{"formula": "NaV2O3", "sg": "Cmc2_1", "xc": "r²SCAN+U", "calculated E_gap [eV]": 0.00}
{"formula": "Li3Ni4MnO8", "sg": "C2/m", "case": "double counting: following, kelvin: 600", "xc": "PBEsol+DMFT at 600 K", "spectral weight on magnetic ions normalised to the total at the poorer edge of the DMFT energy gap, assigned 0 if there is no gap or a broad band sets it [%]": 0.0}
{"formula": "LiAgVO4", "sg": "Imma", "xc": "DFT-r2SCAN", "ρ [g/cm³]": 4.39, "atomisation energy per atom [eV per atom]": 4.72}
{"formula": "YCrFeSi2", "sg": "P4/nmm", "case": "double counting: fixed, kelvin: 600", "xc": "PBEsol+DMFT at 600 K with a fixed double counting", "spectral weight on magnetic ions normalised to the total at the poorer edge of the DMFT energy gap, assigned 0 if there is no gap or a broad band sets it [%]": 0.0}
{"formula": "Mn2Fe2Se5", "sg": "P1", "xc": "DFT-r2SCAN", "largest atomic magnetic moment [Bohr magnetons]": 4.05, "J_s [T]": 0.00, "min(E_non-FM) − E_FM [meV per magnetic atom]": -451}
{"formula": "CsCo2F7", "sg": "P4/mmm", "xc": "r²SCAN+U", "largest atomic magnetic moment [Bohr magnetons]": 3.08, "J_s [T]": 0.00, "min(E_non-FM) − E_FM [meV per magnetic atom]": -171}
{"formula": "LiNiFeF6", "sg": "P42nm", "xc": "r²SCAN+U", "ρ [g/cm³]": 4.00, "formation energy with respect to competing phases [meV per atom]": -13}
{"formula": "Cs3RbTe6", "sg": "Pm", "xc": "DFT-HSE06", "calculated lowest direct bandgap [eV]": 1.65}
{"formula": "CsNiF3", "sg": "R-3m", "xc": "r²SCAN+U", "calculated lowest direct bandgap [eV]": 5.00}
{"formula": "(H3O)Ca(HSO4)3", "sg": "R3c", "xc": "r²SCAN+rVV10", "calculated lowest direct bandgap [eV]": 6.47}
{"formula": "YBeScO4", "sg": "Pnma", "case": "gap: HSE06, wavelength: 589, thickness: 500", "xc": "r²SCAN with independent particles and HSE06's gap, at 589 nm", "n at 589 nm (for ħω < direct E_g)": 1.89, "Δn at 589 nm (for hν < direct E_g)": 0.055}
{"formula": "ScNiB2", "sg": "Pnma", "xc": "DFT-PBE", "E_form [eV per atom]": -0.61}